At the DFT (r2SCAN) level, Ba2CPNIBr (Pm) (2 + 2 superlattice) shows a calculated density of 3.902 g/cm3, a mean NN distance of 2.407 Å, an a-axis length of 8.450 Å, a b-axis lattice constant of 5.098 Å, a lattice constant c of 10.73 Å and a lattice angle β of the conventional cell of 97.63 °.